Simulation summary

Calculations on an extra Ag atom in amorphous Na2Si2O5 (charge -1, mean over cells' lowest sites) with r²SCAN (remark: this method missed its lab check; a learned potential made the glass) yield a NN distance around Ag of 2.71 Å.

Calculations on Ag on Ru's site at the prismatic ⟨a⟩ edge dislocation in Ru in P63/mmc (Burgers vector 1/3⟨11-20⟩, line along [0001], glide plane (1-100), one defect per 8.5 Å of line) with PBEsol yield an Ag nearest-neighbour distance in bulk of 2.68 Å and a Löwdin charge of Ag in the bulk of 0.57 e.

Calculations on Ag on Pd's site at the 1/2⟨110⟩ edge dislocation in Pd in Fm-3m (Burgers vector 1/2⟨110⟩, line along ⟨112⟩, glide plane (111), one defect per 9.5 Å of line) with PBEsol yield a nearest-neighbor distance of Ag at the dislocation core of 2.68 Å, a Loewdin partial charge of the silver atom at the dislocation core of 0.41 e, a lowest-energy site to core center distance of 5.1 Å and an excess Voronoi volume of its most stable site in the clean dislocation core of 6.5 %.

Calculations on Ag on Cu's site at the 1/2⟨110⟩ 60° dislocation in Cu in Fm-3m (Burgers vector 1/2⟨110⟩, line along ⟨110⟩, glide plane (111), one defect per 7.6 Å of line) with PBEsol yield an Ag nearest-neighbour distance in bulk of 2.56 Å and a Löwdin charge of Ag in the bulk of 0.20 e.